{"formula": "the gas-phase dissociation RuCl2(OH)⁺ → RuCl2⁺ + OH", "xc": "ωB97M-V//ωB97X-D3(BJ)", "remark": "not checked against measurements", "dissociation energy at 0 K [eV]": 2.90}
{"formula": "gas-phase dissociation MoCp2Br2⁺ → MoCpBr2⁺ + Cp", "xc": "ωB97M-V//ωB97X-D3(BJ)", "remark": "not checked against measurements", "dissociation energy at 0 K [eV]": 3.30}
{"formula": "gas-phase dissociation Sn(NHMe)(NEtMe)⁺ → Sn(NHMe)⁺ + NEtMe", "xc": "ωB97M-V//ωB97X-D3(BJ)", "remark": "not checked against measurements", "dissociation energy at 0 K [eV]": 1.90}
{"formula": "gas-phase dissociation GaMe(nPr)⁺ → GaMe⁺ + nPr", "xc": "ωB97M-V//ωB97X-D3(BJ)", "remark": "not checked against measurements", "dissociation energy at 0 K [eV]": 3.28}
{"formula": "the gas-phase dissociation WO(NH2)⁺ → WO⁺ + NH2", "xc": "ωB97M-V//ωB97X-D3(BJ)", "remark": "not checked against measurements; a ground state's spin is unsure", "dissociation energy at 0 K [eV]": 4.21}
{"formula": "gas-phase fragmentation of the MgCl(NCO)⁻ anion to Cl⁻ and neutral Mg(NCO)", "xc": "ωB97M-V//ωB97X-D3(BJ)", "remark": "not checked against measurements", "dissociation energy at 0 K [eV]": 2.29}
{"formula": "the gas-phase dissociation Mo(C6H6)(CO)3⁻ → Mo(C6H6)(CO)2⁻ + CO", "xc": "ωB97M-V//ωB97X-D3(BJ)", "remark": "not checked against measurements", "dissociation energy at 0 K [eV]": 1.25}
{"formula": "gas-phase dissociation AlMe2(OiPr)⁺ → AlMe(OiPr)⁺ + CH3", "xc": "ωB97M-V//ωB97X-D3(BJ)", "remark": "not checked against measurements", "dissociation energy at 0 K [eV]": 0.81}
{"formula": "gas-phase dissociation Mg(NH2)(NEt2)⁺ → Mg(NH2) + NEt2⁺ (rearranged)", "xc": "ωB97M-V//ωB97X-D3(BJ)", "remark": "not checked against measurements", "dissociation energy at 0 K [eV]": 1.12}
{"formula": "gas-phase dissociation GeMeF3⁻ → GeMeF2⁻ + F", "xc": "ωB97M-V//ωB97X-D3(BJ)", "remark": "not checked against measurements", "dissociation energy at 0 K [eV]": 3.40}
{"formula": "the gas-phase dissociation WO(OMe)⁺ → W(OMe) + O⁺", "xc": "ωB97M-V//ωB97X-D3(BJ)", "remark": "not checked against measurements; a ground state's spin is unsure", "dissociation energy at 0 K [eV]": 13.51}
{"formula": "the gas-phase dissociation Nb(NtBu)H2⁻ → NbH2 + NtBu⁻", "xc": "ωB97M-V//ωB97X-D3(BJ)", "remark": "not checked against measurements; unsure, as CCSD(T) disagrees", "dissociation energy at 0 K [eV]": 6.38}
{"formula": "gas-phase dissociation Ru(allyl)Br(CO)3⁻ (rearranged) → RuBr(CO)3 + allyl⁻", "xc": "ωB97M-V//ωB97X-D3(BJ)", "remark": "not checked against measurements", "dissociation energy at 0 K [eV]": 3.12}
{"formula": "gas-phase dissociation TiCp2Me2⁻ → TiCpMe2 + Cp⁻", "xc": "ωB97M-V//ωB97X-D3(BJ)", "remark": "not checked against measurements", "dissociation energy at 0 K [eV]": 2.15}
{"formula": "gas-phase dissociation AlH2(OMe)⁻ → AlH(OMe) + H⁻", "xc": "ωB97M-V//ωB97X-D3(BJ)", "remark": "not checked against measurements", "dissociation energy at 0 K [eV]": 2.89}
{"formula": "gas-phase dissociation SnMe3(SMe)⁻ → SnMe2(SMe)⁻ + CH3", "xc": "ωB97M-V//ωB97X-D3(BJ)", "remark": "not checked against measurements; the ion is at best metastable", "dissociation energy at 0 K [eV]": 0.73}
{"formula": "gas-phase dissociation InH2(SMe)⁻ → InH(SMe) + H⁻", "xc": "ωB97M-V//ωB97X-D3(BJ)", "remark": "not checked against measurements", "dissociation energy at 0 K [eV]": 2.98}
{"formula": "the gas-phase dissociation AgH⁻ → Ag + H⁻", "xc": "ωB97M-V//ωB97X-D3(BJ)", "remark": "not checked against measurements", "dissociation energy at 0 K [eV]": 2.07}
{"formula": "splitting of W(CO)₃(PH₃)⁺ in vacuum into neutral W(CO)₂(PH₃) and the CO cation", "xc": "ωB97M-V//ωB97X-D3(BJ)", "remark": "not checked against measurements; far from the other functionals", "dissociation energy at 0 K [eV]": 9.24}
{"formula": "the gas-phase dissociation Hf(vinyl)Cl3⁺ → Hf(vinyl)Cl2⁺ + Cl", "xc": "ωB97M-V//ωB97X-D3(BJ)", "remark": "not checked against measurements", "dissociation energy at 0 K [eV]": 2.72}
{"formula": "the gas-phase dissociation SiCl2(NHMe2)⁺ → SiCl2 + HNMe2⁺", "xc": "ωB97M-V//ωB97X-D3(BJ)", "remark": "not checked against measurements", "dissociation energy at 0 K [eV]": 1.79}
{"formula": "gas-phase dissociation Hf(EtCp)⁺ → Hf⁺ + EtCp", "xc": "ωB97M-V//ωB97X-D3(BJ)", "remark": "not checked against measurements; a ground state's spin is unsure; spin-contaminated; an atom's spin-orbit lowering may be too small", "dissociation energy at 0 K [eV]": 4.79}
{"formula": "gas-phase release of a singly charged chlorine cation from IrCl(PF₃)₂⁺ to form Ir(PF₃)₂", "xc": "ωB97M-V//ωB97X-D3(BJ)", "remark": "not checked against measurements", "dissociation energy at 0 K [eV]": 8.53}
{"formula": "breakup of the free negative ion ZrCl₂Br⁻ into ZrCl₂⁻ and Br fragments", "xc": "ωB97M-V//ωB97X-D3(BJ)", "remark": "not checked against measurements; a ground state's spin is unsure; spin-contaminated", "dissociation energy at 0 K [eV]": 4.42}
{"formula": "the gas-phase dissociation IF4⁻ → IF3 + F⁻", "xc": "ωB97M-V//ωB97X-D3(BJ)", "remark": "not checked against measurements", "dissociation energy at 0 K [eV]": 3.25}
{"formula": "the gas-phase dissociation NiCl2(thf)⁺ (in loosely held pieces) → NiCl2 + THF⁺", "case": "thf: tetrahydrofuran", "xc": "ωB97M-V//ωB97X-D3(BJ)", "remark": "not checked against measurements; DFT may falsely share the charge between the ion's pieces", "dissociation energy at 0 K [eV]": 1.72}
{"formula": "gas-phase dissociation ZnEt(SH)⁻ → ZnEt + SH⁻", "xc": "ωB97M-V//ωB97X-D3(BJ)", "remark": "not checked against measurements", "dissociation energy at 0 K [eV]": 1.47}
{"formula": "gas-phase unimolecular decomposition of the PtBr₂(CO)₂ cation to the PtBr₂(CO) cation and neutral CO", "xc": "ωB97M-V//ωB97X-D3(BJ)", "remark": "not checked against measurements", "dissociation energy at 0 K [eV]": 2.01}
{"formula": "loss of a neutral Zn atom from gaseous ZnCl⁺ to give Cl⁺", "xc": "ωB97M-V//ωB97X-D3(BJ)", "remark": "not checked against measurements", "dissociation energy at 0 K [eV]": 6.23}
{"formula": "the gas-phase dissociation WSCl⁻ → WS⁻ + Cl", "xc": "ωB97M-V//ωB97X-D3(BJ)", "remark": "not checked against measurements; includes a large, rough spin-orbit shift; a ground state's spin is unsure", "dissociation energy at 0 K [eV]": 5.30}
{"formula": "reaction BH₂(NH₃)⁺(g) → BH(NH₃)⁺(g) + H(g)", "xc": "ωB97M-V//ωB97X-D3(BJ)", "remark": "not checked against measurements", "dissociation energy at 0 K [eV]": 4.78}
{"formula": "the gas-phase dissociation Al(CF3)Cl2⁻ → Al(CF3)Cl⁻ + Cl", "xc": "ωB97M-V//ωB97X-D3(BJ)", "remark": "not checked against measurements", "dissociation energy at 0 K [eV]": 4.07}